First-principles data

According to PBEsol, Al2BaSe4 [Cccm] has a heat of formation of -1.3 eV/atom. At the r2SCAN level, HfS2Te2W [P3m1] (remark: doubtful: it includes the strain energy of another functional's geometry) shows a heat of formation of -0.7 eV/atom. At the r2SCAN level, SrIr2Si2 [I4/mmm] shows a heat of formation of -1.0 eV/atom. According to SevenNet-0+D3(BJ) (machine-learned potential), InO4P [I41/amd] has a heat of formation of -2.1 eV/atom. According to r2SCAN, Au2IrMg3 [P4/mmm] has a heat of formation of -0.5 eV/atom. At the LDA level, Ga6AlP3As4 [R3m] (remark: doubtful: it includes the strain energy of another functional's geometry) shows a heat of formation of -0.4 eV/atom. According to HSE06, SnTi5 [Cmmm] (remark: doubtful: it includes the strain energy of another functional's geometry) has a heat of formation of -0.2 eV/atom. According to r2SCAN, ZrTiPd2Si4 [P4mm] has a heat of formation of -0.6 eV/atom. At the PET-OMAD-S (machine-learned potential) level, Au7Cu [Fmmm] shows a heat of formation of 0.0 eV/atom. At the r2SCAN level, Al3InN2P2 [Cm] shows a heat of formation of -0.6 eV/atom. At the HSE06 level, MgSn5 [P-62m] shows a heat of formation of 0.1 eV/atom. At the r2SCAN+SOC level, N6NbTi2W3 [R3] shows a heat of formation of -0.9 eV/atom. According to r2SCAN+D3(BJ)-ATM, Li4OI2 [I4/mmm] has a heat of formation of -1.7 eV/atom. According to r2SCAN, LiOsSiTa [F-43m] has a heat of formation of -0.5 eV/atom. At the PET-OMat-S (machine-learned potential) level, As8Ge4MgZn3 [P1] shows a heat of formation of -0.2 eV/atom. According to vdW-DF3-opt1, AsAuSr2 [R3m] has a heat of formation of -0.9 eV/atom.